Computed values

PET-OMat-S (machine-learned potential) predicts that Cd₂Ni₃Co₃C₂ (No. 99) (+1.5% biaxial strain in the (110) plane, other dimensions held) has a strain-induced change in total energy of 6.525 meV atom⁻¹ and a mean in-plane normal stress in the tension-positive convention of 5.894 GPa.
EAM (force field) predicts that Ag₃Ta (No. 221) (+3% uniaxial strain along [111], other dimensions held) has a strain-induced change in total energy of 8.348 meV atom⁻¹ and a uniaxial stress (tension positive) of 4.882 GPa.
PET-OMat-S+D3(BJ) (machine-learned potential) predicts that AlB₇N₈ (No. 35) (-1% uniaxial strain along [001]) has a strain-induced change in total energy of 2.055 meV atom⁻¹ and a uniaxial stress (tension positive) of -6.974 GPa.
PET-OMat-S (machine-learned potential) predicts that GaIn₃P₄ (No. 160) (+1% uniaxial strain along [0001]) has a strain-induced change in total energy of 0.905 meV atom⁻¹ and a uniaxial stress (tension positive) of 1.140 GPa.
DFT (PBEsol) predicts that AlInSb₂ (No. 31) (+0.75% biaxial strain in the (100) plane) has a strain-induced change in total energy of 1.023 meV atom⁻¹ and a mean in-plane normal stress in the tension-positive convention of 0.692 GPa.
r2SCAN+D3(BJ) gives Ga₂PAs (No. 156) (-3% biaxial strain in the (10-10) plane, other dimensions held) a strain-induced change in total energy of 27.48 meV atom⁻¹ and a mean in-plane normal stress in the tension-positive convention of -7.136 GPa.
MACE-MPA-0 (machine-learned potential) predicts that Cd₃HgS₂Se₂ (No. 156) (+1% biaxial strain in the (0001) plane) has a strain-induced change in total energy of 1.379 meV atom⁻¹ and a mean in-plane normal stress in the tension-positive convention of 0.770 GPa.
DFT (PBE) gives cinnabar-type CdTe (P3121) (-1.5% biaxial strain in the (0001) plane) a strain-induced change in total energy of 2.625 meV atom⁻¹ and a mean in-plane normal stress in the tension-positive convention of -0.826 GPa.
DFT-LDA gives Sn₂Ge₅Si (No. 121) (+2% biaxial strain in the (001) plane, other dimensions held) a strain-induced change in total energy of 8.809 meV atom⁻¹ and a mean in-plane normal stress in the tension-positive convention of 2.796 GPa.
DFT (PBE) gives NbLaBa₂O₆ (No. 12) (-3% biaxial strain in the (001) plane) a strain-induced change in total energy of 16.19 meV atom⁻¹ and a mean in-plane normal stress in the tension-positive convention of -5.375 GPa.
DFT (PBE) gives TiZrSrBaO₆ (No. 25) (+0.75% uniaxial strain along [001]) a strain-induced change in total energy of 0.247 meV atom⁻¹ and a uniaxial stress (tension positive) of 0.939 GPa.
EAM (force field) gives MoW (No. 65) (-1% biaxial strain in the (100) plane) a strain-induced change in total energy of 5.405 meV atom⁻¹ and a mean in-plane normal stress in the tension-positive convention of -5.470 GPa.
DFT (r2SCAN) predicts that PbSi₅N₈ (No. 166) (+4.5% biaxial strain in the (0001) plane, other dimensions held) has a strain-induced change in total energy of 74.98 meV atom⁻¹ and a mean in-plane normal stress in the tension-positive convention of 25.75 GPa.
MACE-MPA-0 (machine-learned potential) predicts that Co7Cu (C2/m) (+0.5% uniaxial strain along [001]) has a strain-induced change in total energy of 0.136 meV atom⁻¹ and a uniaxial stress (tension positive) of 0.796 GPa.
SevenNet-0 (machine-learned potential) gives m-ZrO₂ (-1% uniaxial strain along [001]) a strain-induced change in total energy of 0.616 meV atom⁻¹ and a uniaxial stress (tension positive) of -1.596 GPa.
rigid-ion Morse (force field) gives TiFe₂BaO₆ (No. 146) (+2% uniaxial strain along [0001]) a strain-induced change in total energy of 3.252 meV atom⁻¹ and a uniaxial stress (tension positive) of 4.378 GPa.
GFN1-xTB (tight binding) gives GeSi₂N₄ (No. 9) (+1% biaxial strain in the (010) plane) a strain-induced change in total energy of 2.249 meV atom⁻¹ and a mean in-plane normal stress in the tension-positive convention of 3.331 GPa.
r2SCAN0 gives MgCd₂Se₃ (No. 156) (+1.5% uniaxial strain along [1-100]) (remark: doubtful: it includes the strain energy of another functional's geometry) a strain-induced change in total energy of 0.460 meV atom⁻¹.
Stillinger-Weber (force field) gives Zn₂Cd₃Se₅ (No. 160) (+0.5% biaxial strain in the (11-20) plane) a strain-induced change in total energy of 0.416 meV atom⁻¹ and a mean in-plane normal stress in the tension-positive convention of 0.539 GPa.
SevenNet-0 (machine-learned potential) gives SiGe (No. 44) (+2% biaxial strain in the (001) plane, other dimensions held) a strain-induced change in total energy of 8.609 meV atom⁻¹ and a mean in-plane normal stress in the tension-positive convention of 3.005 GPa.
DFT (PBEsol) gives ZnMgO₂ (No. 160) (+1.2% biaxial strain in the (0001) plane) a strain-induced change in total energy of 2.501 meV atom⁻¹ and a mean in-plane normal stress in the tension-positive convention of 2.991 GPa.
PET-OMAD-S (machine-learned potential) predicts that CdHgCs₄Te₂ (No. 166) (-2% biaxial strain in the (0001) plane) has a strain-induced change in total energy of 3.783 meV atom⁻¹ and a mean in-plane normal stress in the tension-positive convention of -0.749 GPa.
SevenNet-0 (machine-learned potential) gives Zn₃V (No. 221) (-4.5% biaxial strain in the (001) plane) a strain-induced change in total energy of 25.27 meV atom⁻¹ and a mean in-plane normal stress in the tension-positive convention of -7.092 GPa.
PET-OMat-S (machine-learned potential) predicts that orthorhombic perovskite RuSrO₃ (-2.4% biaxial strain in the (100) plane) has a strain-induced change in total energy of 11.54 meV atom⁻¹ and a mean in-plane normal stress in the tension-positive convention of -6.389 GPa.
DFT (PBEsol) gives W₂SrBaO₈ (No. 82) (+2.25% biaxial strain in the (001) plane) a strain-induced change in total energy of 4.986 meV atom⁻¹ and a mean in-plane normal stress in the tension-positive convention of 2.507 GPa.
rigid-ion Morse (force field) predicts that TiO₂(B) (No. 12) (+1.5% biaxial strain in the (100) plane) (remark: doubtful: it relaxed to a cell whose proportions differ from the given one's by over 8%) has a strain-induced change in total energy of 3.069 meV atom⁻¹ and a mean in-plane normal stress in the tension-positive convention of 2.305 GPa.
PET-OMat-S (machine-learned potential) predicts that AlFe₂Mn (No. 139) (-1% biaxial strain in the (100) plane) has a strain-induced change in total energy of 3.595 meV atom⁻¹ and a mean in-plane normal stress in the tension-positive convention of -5.151 GPa.
DFT (PBEsol) predicts that Ti₂SrBaO₆ (No. 6) (+1.6% biaxial strain in the (100) plane) has a strain-induced change in total energy of 3.705 meV atom⁻¹ and a mean in-plane normal stress in the tension-positive convention of 3.256 GPa.
Vashishta (force field) gives beta-cristobalite SiO₂ (No. 122) (+1.5% biaxial strain in the (001) plane, other dimensions held) a strain-induced change in total energy of 1.048 meV atom⁻¹ and a mean in-plane normal stress in the tension-positive convention of 0.758 GPa.
r2SCAN+D3(BJ) gives Mo₃WS₄Se₄ (No. 156) (+2% biaxial strain in the (0001) plane) a strain-induced change in total energy of 11.73 meV atom⁻¹ and a mean in-plane normal stress in the tension-positive convention of 4.894 GPa.
GFN1-xTB (tight binding) gives normal spinel Ga₂MgO₄ (+1% biaxial strain in the (001) plane) a strain-induced change in total energy of 0.574 meV atom⁻¹ and a mean in-plane normal stress in the tension-positive convention of 0.849 GPa.
rigid-ion Morse (force field) predicts that Mg₂GeO₄ (No. 164) (+0.8% uniaxial strain along [11-20]) has a strain-induced change in total energy of 0.202 meV atom⁻¹ and a uniaxial stress (tension positive) of 0.705 GPa.